DFT results

| formula | space group | case | theory | remark | result |
|---|---|---|---|---|---|
| CuMgInTe3 | Cm, #8 | - | r²SCAN+rVV10 | - | density 5.22 g/cm^3; signed distance to the hull of all other phases (positive above) 26 meV per atom; cohesive energy of the solid 3.21 eV atom⁻¹ |
| Cu2BeSnTe4 | I-42m | (001) surface, slab: large | the study of adsorption in HSE06 (starting from r²SCAN+rVV10's structures) | at this coverage | ΔE_H* (HSE06) 1.12 eV |
| Th2Ag | I4/mcm | (211) surface | r²SCAN+rVV10 | - | vacuum work function 3.57 eV |
| LiCa24Mg7O32 | Fmmm | - | r²SCAN0 | - | density 3.40 g/cm^3; signed distance to the hull of all other phases (positive above) 120 meV per atom |
| Fe5Ge | C2/m, #12 | (101) face | r²SCAN | - | surface energy γ 2.23 J/m2 |
| CaZn2As2 | P-3m1, #164 | - | HSE06 | - | calculated band gap 1.26 eV |
| Ti2NbSi | P42/n | - | r²SCAN | - | shear elastic modulus 67 GPa; Young's modulus 173 GPa |
| AgPtSbS2 | Cmc21, #36 | - | r²SCAN | - | shear elastic modulus 18 GPa; Young's modulus 51 GPa |
| BaGeO3 | P21/c, #14 | - | HSE06 | - | calculated minimum direct energy gap 5.26 eV |
| HoY3Fe4Ge8O28 | P1, #1 | Al at an interstitial site (Al_i) | r²SCAN+U | 4f moments left out | ΔM_tot of the cell on adding one Al atom 1 Bohr magnetons |
| KV4O9 | Pc | - | r²SCAN+U | - | cell volume per atom 14.2 Å³/atom |
| V8Co | I4/mmm | - | r²SCAN | - | maximum local magnetic moment 1.08 Bohr magnetons; saturation magnetic polarisation Js 0.05 T; magnitude of the spin polarisation of the Fermi-level density of states 14 %; E(lowest non-FM order) − E(FM) 21 meV per magnetic atom |
| DyRu2B | Pnma | (001) surface | RPBE | - | DFT-RPBE adsorption energy Ead of molecularly adsorbed N2 -0.51 eV |
| Dy3CuSnSe7 | P63, #173 | - | r²SCAN+rVV10 | 4f moments left out | total magnetic moment per atom 0.00 Bohr magnetons per atom |
| NiRu3 | Fm-3m, #225 | - | r²SCAN | - | total magnetic moment per atom 0.70 Bohr magnetons per atom |
| TmAuAl2 | Cmcm | (112) surface | r²SCAN | - | surface energy γ 1.32 J/m2 |